DFT results

Task: estimate the r2SCAN+rVV10 result for K2OsO3 (Immm).
Answer: total magnetic moment per atom 0.0 Bohr magnetons per atom

Task: estimate the DFT (r2SCAN) result for Bh CoPt.
Answer: total magnetic moment per atom 1.2 Bohr magnetons per atom
Experimentally, CoPt (tetragonal, P4/mmm) has a saturation moment per atom of 1.18 μB (low temperature).

Q: What does DFT (PBEsol) give for Sr8Pd (Fm-3m)?
A: The total magnetic moment per atom is 0.0 Bohr magnetons per atom.

Task: estimate the DFT (PBEsol) result for Al5GeP4 (R3m).
Answer: total magnetic moment per atom 0.0 Bohr magnetons per atom

Task: estimate the hybrid DFT (HSE06) result for Ag4SnGe3P4H12I8Br4 (#1).
Answer: total magnetic moment per atom 0.0 Bohr magnetons per atom

Task: estimate the DFT (r2SCAN) result for Ca8Gd15AgO32 (C2/m) (remark: the magnetic order is undecided).
Answer: total magnetic moment per atom 0.1 Bohr magnetons per atom

Task: estimate the DFT (r2SCAN) result for MgZnO2 (#227).
Answer: total magnetic moment per atom 0.0 Bohr magnetons per atom

Q: What does r2SCAN+rVV10 give for Ag3VTe4 (P-43m)?
A: The total magnetic moment per atom is 0.0 Bohr magnetons per atom.

Q: What does DFT (r2SCAN) give for PaAlC2 (#156)?
A: The total magnetic moment per atom is 0.0 Bohr magnetons per atom.

Task: estimate the hybrid DFT (HSE06) result for MgBe2F6 (#5).
Answer: total magnetic moment per atom 0.0 Bohr magnetons per atom

Q: What does DFT (r2SCAN) give for CoGaAl2 (Cmcm)?
A: The total magnetic moment per atom is 0.0 Bohr magnetons per atom.

Q: What does DFT (r2SCAN) give for Nb4SiC2 (#63)?
A: The total magnetic moment per atom is 0.0 Bohr magnetons per atom.

Task: estimate the hybrid DFT (HSE06) result for NaGeON (#33).
Answer: total magnetic moment per atom 0.0 Bohr magnetons per atom

Q: What does r2SCAN+rVV10 give for Cs2LaSb4O12F (#148)?
A: The total magnetic moment per atom is 0.0 Bohr magnetons per atom.

Q: What does r2SCAN+U give for PbMo3O6(PO4)2 (#11)?
A: The total magnetic moment per atom is 0.0 Bohr magnetons per atom.

Q: What does DFT (r2SCAN) give for pyrite-type RhSe2 (Pa-3)?
A: The total magnetic moment per atom is 0.0 Bohr magnetons per atom.

Task: estimate the DFT (r2SCAN) result for face-centered cubic zirconium.
Answer: total magnetic moment per atom 0.0 Bohr magnetons per atom

Task: estimate the DFT (r2SCAN) result for V3ReFeSb (#38).
Answer: total magnetic moment per atom 0.1 Bohr magnetons per atom

Q: What does DFT (r2SCAN) give for RuGe (#221)?
A: The total magnetic moment per atom is 0.0 Bohr magnetons per atom.

Task: estimate the r2SCAN+rVV10 result for NaN4 (#141).
Answer: total magnetic moment per atom 0.0 Bohr magnetons per atom

Q: What does r2SCAN+U give for delafossite CuAlO2 (R-3m)?
A: The total magnetic moment per atom is 0.0 Bohr magnetons per atom.

Task: estimate the DFT (r2SCAN) result for HoNi4In (#186) (remark: 4f moments left out).
Answer: total magnetic moment per atom 0.0 Bohr magnetons per atom

Q: What does DFT (r2SCAN) give for FeRuP (#189)?
A: The total magnetic moment per atom is 0.0 Bohr magnetons per atom.

Task: estimate the DFT (r2SCAN) result for Sr2BeO3 (C2/c).
Answer: total magnetic moment per atom 0.0 Bohr magnetons per atom